First-principles data

With PBEsol, we obtain for a (100) film of Rh3Pt7 (about 14 Å thick ({110} on the underlying cubic axes), with Au for the outermost Pt) a mean NN distance of 2.694 Å, a separation of the outermost nuclei along the surface normal of 12.45 Å and a distance from a substituted site to the nearest host atom in the film of 2.746 Å. With r2SCAN, we obtain for the (001) surface plane of Pd6PtMo2 (C2/m, monoclinic) (11.6 Å film) a mean NN distance of 2.613 Å, a slab thickness between the outermost nuclei of 10.07 Å and a minimum interatomic distance of 2.541 Å. Calculations on the (110) surface of zinc-blende CdSe (F-43m) (8.6 Å film) with r2SCAN yield a mean NN distance of 2.605 Å, a slab thickness between the outermost nuclei of 6.934 Å and a minimum interatomic distance of 2.596 Å. Calculations on a (100) film of Ba2SrS3 (about 11 Å thick ({110} on the underlying cubic axes), with Pb for the outermost Ba) with PBEsol yield a mean NN distance of 2.923 Å, a separation of the outermost nuclei along the surface normal of 8.627 Å and a distance from a substituted site to the nearest host atom in the film of 2.793 Å. Calculations on the (100) surface plane of Zn5NiTi2 (I4/mmm, tetragonal) (7.7 Å film) with PBEsol yield a mean NN distance of 2.553 Å, a slab thickness between the outermost nuclei of 5.832 Å and a minimum interatomic distance of 2.415 Å. With PBEsol, we obtain for the (100) surface plane of Ni2CoW (I4/mmm, tetragonal) (5.2 Å film) a mean NN distance of 2.439 Å, a slab thickness between the outermost nuclei of 3.437 Å and a minimum interatomic distance of 2.426 Å. With r2SCAN, we obtain for the (110) surface plane of orthorhombic SnTi3 (10.0 Å film) a mean NN distance of 2.720 Å, a slab thickness between the outermost nuclei of 8.587 Å and a minimum interatomic distance of 2.599 Å. Calculations on a sheet of YClBr2 (C2/m) (5 layers) with r2SCAN+D3(BJ) yield a mean NN distance of 2.719 Å, a separation of the outermost nuclei along the surface normal of 28.35 Å and a mean interlayer distance of 6.290 Å.